Simulation summary

Within r2SCAN meta-GGA, Cu2NiGe (space group I4/mmm) is found to have a magnitude of the Ni quadrupole coupling constant of 27.1 MHz, a position of the highest-frequency peak in the nickel NQR spectrum of 13.6 MHz, a Vzz at the Ge nucleus of 5.31 ×10²¹ V/m², an EFG asymmetry parameter η at the Ge site of 0.00, a magnitude of the Ge quadrupole coupling constant of 25.1 MHz and a position of the highest-frequency peak in the germanium NQR spectrum of 4.19 MHz.

Within r2SCAN meta-GGA, YZrSbO₆ (space group P3̄1c, no. 163) is found to have a magnitude of the O quadrupole coupling constant of 4.60 MHz and a position of the highest-frequency peak in the oxygen NQR spectrum of 1.35 MHz.